When PbSrZr2O6 (Cmmm) is calculated with r2SCAN, the enthalpy of formation is -3.2 eV/atom.